{"compound": "Zr3Ti2", "space_group": "C2/c", "method": "r2SCAN meta-GGA", "elastic tensor component C46 [GPa]": 2.1}
{"compound": "Mg5Rh2", "space_group": "P63/mmc", "method": "r2SCAN meta-GGA", "Bader volume averaged over Mg sites [Å3]": 7.4, "Bader volume averaged over Rh sites [Å3]": 44.9}
{"compound": "Au2CuAl", "space_group": "Fm-3m", "method": "r2SCAN meta-GGA", "imaginary part of the interband dielectric function at 3 eV": 12, "imaginary part of the interband dielectric function at 5 eV": 4.6}
{"compound": "Cs2KAl3F12", "space_group": "R-3m", "method": "r2SCAN meta-GGA", "Bader volume averaged over Cs sites [Å3]": 35.6, "Bader volume averaged over K sites [Å3]": 18.2, "Bader volume averaged over Al sites [Å3]": 3.0, "Bader volume averaged over F sites [Å3]": 14.4}
{"compound": "Pd2CuAg", "space_group": "P4/mmm", "method": "r2SCAN meta-GGA", "remark": "metallic, and in good metals electrons carry most of the heat", "ratio of bulk to shear moduli (K/G)": 3.86, "longitudinal sound velocity vL [km s⁻¹]": 4.35, "S-wave velocity VS [km s⁻¹]": 1.91, "average sound speed v_avg [km s⁻¹]": 2.15, "Debye temp. [K]": 262, "amorphous limit of the lattice thermal conductivity [W m⁻¹ K⁻¹]": 0.76}
{"compound": "BaSr6Mg6", "space_group": "Immm", "method": "r2SCAN meta-GGA", "resistivity–mean free path product along the worst axis [×10⁻¹⁶ Ω m²]": 25.4}
{"compound": "La2Pd4CuSb3", "space_group": "P-4m2", "method": "r2SCAN meta-GGA", "resistivity–mean free path product along the worst axis [×10⁻¹⁶ Ω m²]": 63.2}
{"compound": "Cs2CaMgP2", "space_group": "P-4m2", "method": "r2SCAN+rVV10", "Bader volume averaged over Cs sites [Å3]": 38.4, "Bader volume averaged over Ca sites [Å3]": 14.1, "Bader volume averaged over Mg sites [Å3]": 7.9, "Bader volume averaged over P sites [Å3]": 44.0}
{"compound": "Nb2PdSn", "space_group": "Immm", "method": "r2SCAN meta-GGA", "plasma frequency [eV]": 5.21, "rms band velocity at the Fermi level [×10⁵ m/s]": 5.01, "λ × ρ0 [×10⁻¹⁶ Ω m²]": 10.1, "smallest intraband plasma frequency [eV]": 3.43, "max. plasma freq. [eV]": 6.08, "best-axis ρλ [×10⁻¹⁶ Ω m²]": 7.51}
{"compound": "Hf3Zr3CrBi2", "space_group": "P-62m", "method": "r2SCAN meta-GGA", "Zr quadrupolar coupling constant CQ (absolute value) [MHz]": 31.9, "highest zero-field quadrupole resonance frequency of the Zr nuclei [MHz]": 8.93, "EFG Vzz (Cr) [×10²¹ V/m²]": 3.65, "(Vxx − Vyy)/Vzz at the Cr site": 0.00, "Cr quadrupolar coupling constant CQ (absolute value) [MHz]": 13.2, "highest zero-field quadrupole resonance frequency of the Cr nuclei [MHz]": 6.61}
{"compound": "RbAuTe", "space_group": "Pmma", "method": "r2SCAN+rVV10", "elastic tensor component C44 [GPa]": 5.6, "elastic tensor component C55 [GPa]": 18.6, "elastic tensor component C66 [GPa]": 10.4}
{"compound": "CrPd3Au4", "space_group": "Immm", "method": "r2SCAN meta-GGA", "bulk modulus B [GPa]": 160}